Calculated properties

crystal	symmetry	case	expt.	method	remark	result
As3CsMg2Zn2	Pmmm	neutral interstitial He, 32-atom supercell, elemental reference states	-	PBEsol	-	formation energy 0.59 eV
LaGa2Si2	P-3m1	As substituting for Si, 1 in 18	-	r2SCAN	-	density of states within about 0.4 eV of the Fermi level 0.355 states/eV per atom
AlAsGaInP2	C2	-	-	PBEsol	-	hole mass (harmonic mean over directions) 0.198 m_e; shear modulus (Hill average) 39.20 GPa; Young's modulus (Hill average) 99.98 GPa; highest zone-centre vibration of the computed cell 404.6 cm⁻¹; energy of mixing from InAl2P2As and InGa2P2As in the Imm2 structure 1.915 meV/atom; Poisson's ratio (Hill average) 0.275
K4Ta3BiO12	Im-3m	neutral O interstitial, 40-atom cell, from the pure elements	-	PBEsol	-	formation energy 2.14 eV
Bi2NiO6	Pnnm	neutral O vacancy (site 1 of 2), cell size N_atoms = 36	-	HSE06	-	density of states within about 0.4 eV of the Fermi level 0.091 states/eV per atom
AuPSr	I-4m2	neutral P on the Au site, 30-atom supercell, elemental reference states	-	SOGGA	doubtful: it includes the strain energy of another functional's geometry	formation energy 0.56 eV
Ag2Ba3Mg	P4/mmm	Au at the Ag position, 1/8 substitution	-	r2SCAN	-	density of states within about 0.4 eV of the Fermi level 0.860 states/eV per atom
Cu2SnCl6	-	neutral Sn vacancy in a sheet, 36-atom cell	-	HSE06	doubtful	calculated widest gap near the Fermi level 1.023 eV
Mg3Pd4Sb	R-3m	-	-	r²SCAN-L	-	density of states within about 0.4 eV of the Fermi level 0.307 states/eV per atom
Ba2IrO4	I4/mmm	(100)-oriented surface, 4.0 Å slab	-	LDA	-	work function 2.52 eV
Y3Ir2AgIn3	P-62m	(10-10) surface, 13.1 Å film	-	r2SCAN	-	work function 3.38 eV
Al2Ba3GeSi	-	(100) surface slab, ca. 11 Å thick, in the ordered crystal's own setting, outermost Al sites occupied by Zn	-	PBEsol	-	calculated band gap 0.00 eV
Zr4AuGa	P4/mcc	(101) surface, 8.4 Å film	-	PBEsol	-	density of states within about 0.2 eV of the Fermi level 1.070 states/eV per atom
Nb4CrFeB4	P4/m	-	-	HSE06	-	density of states within about 0.4 eV of the Fermi level 0.220 states/eV per atom; spin polarisation near the Fermi level -5.20 %; largest spin moment on one atom 2.804 μB
GdSi	Pnma	(010)-oriented surface, 7.7 Å slab	-	r2SCAN	-	density of states within about 0.2 eV of the Fermi level 0.335 states/eV per atom; spin polarisation near the Fermi level 64.89 %; largest spin moment on one atom 7.323 μB
bcc Sr	-	(111)-oriented surface, 10.8 Å slab	Sr (Fm-3m): work function 2.76 eV	PBEsol+D3(BJ)	-	work function 2.42 eV